- the gas-phase dissociative ionization e⁻ + GeCl2(NH3) → GeCl2⁺ + NH3 + 2 e⁻: PBE0-D3(BJ)//ωB97X-D3(BJ) (remark: not checked against measurements) thermochemical threshold at 0 K 10.91 eV
- reaction N2H2(g) + e⁻ → N2H⁻(g, weakly bound fragment complex) + H(g), parent molecule: diazene: r2SCAN-D4//ωB97X-D3(BJ) (remark: not checked against measurements) thermochemical threshold at 0 K 1.67 eV
- electron-impact fragmentation of Al(OAc)2 gas into the positive ion Al(OAc)⁺ and the negative ion OAc⁻: B2GP-PLYP-D3(BJ)//ωB97X-D3(BJ) (remark: not checked against measurements) thermochemical threshold at 0 K 8.52 eV
- gas-phase OH⁺ formation via e⁻ + RuF3(OH) → RuF3 + OH⁺ + 2e⁻: ωB97M-V//ωB97X-D3(BJ) (remark: not checked against measurements; a ground state's spin is unsure) thermochemical threshold at 0 K 15.50 eV
- gas-phase dissociative electron attachment e⁻ + SiMeBr → SiBr + CH3⁻: PBE0-D3(BJ)//ωB97X-D3(BJ) (remark: not checked against measurements) thermochemical threshold at 0 K 3.08 eV
- gas-phase ion-pair formation e⁻ + AlMe2(OtBu) → AlMe2⁺ + OtBu⁻ + e⁻: PBE0-D3(BJ)//ωB97X-D3(BJ) (remark: not checked against measurements) thermochemical threshold at 0 K 9.35 eV
- gas-phase DEA reaction CFCl + e⁻ → CCl⁻ + F: r2SCAN-D4//ωB97X-D3(BJ) (remark: not checked against measurements) thermochemical threshold at 0 K 3.57 eV
- the gas-phase dissociative electron attachment e⁻ + SnF2I → SnFI + F⁻: PBE0-D3(BJ)//ωB97X-D3(BJ) (remark: not checked against measurements) thermochemical threshold at 0 K -0.29 eV
- dissociative electron attachment to gas-phase CrO2Cl(NH2) yielding Cl⁻ and CrO2(NH2): CCSD(T)//ωB97X-D3(BJ) (remark: not checked against measurements; some of this molecule's thresholds have a large triples correction; spin-contaminated) thermochemical threshold at 0 K -0.12 eV
- the gas-phase dissociative ionization e⁻ + SiF(OMe)3 → Si(OMe)3 + F⁺ + 2 e⁻: PBE0-D3(BJ)//ωB97X-D3(BJ) (remark: not checked against measurements) thermochemical threshold at 0 K 24.22 eV
- the gas-phase ion-pair formation e⁻ + SiMe2(CF3) → SiMe2⁺ + CF3⁻ + e⁻: r2SCAN-D4//ωB97X-D3(BJ) (remark: not checked against measurements) thermochemical threshold at 0 K 8.79 eV
- the gas-phase dissociative ionization e⁻ + Al(SiMe3)Cl → Al(SiMe3)⁺ + Cl + 2 e⁻: PBE0-D3(BJ)//ωB97X-D3(BJ) (remark: not checked against measurements) thermochemical threshold at 0 K 10.56 eV
- gas-phase dissociative electron attachment e⁻ + SiMe2(NH2) → SiMe2 + NH2⁻: B2GP-PLYP-D3(BJ)//ωB97X-D3(BJ) (remark: not checked against measurements) thermochemical threshold at 0 K 2.83 eV
- gas-phase ion-pair dissociation e⁻ + GeO2 → GeO⁺ + O⁻ + e⁻: r2SCAN-D4//ωB97X-D3(BJ) (remark: not checked against measurements) thermochemical threshold at 0 K 12.54 eV
- gas-phase dissociative ionization e⁻ + HCOOMe → OCH3 + HCO⁺ + 2 e⁻, parent molecule: methyl formate: CCSD(T)//ωB97X-D3(BJ) thermochemical threshold at 0 K 12.37 eV
- electron-impact fragmentation of Fe(PF3)3 gas into the positive ion Fe(PF3)2⁺ and the negative ion PF3⁻: B2GP-PLYP-D3(BJ)//ωB97X-D3(BJ) (remark: not checked against measurements; spin-contaminated) thermochemical threshold at 0 K 8.19 eV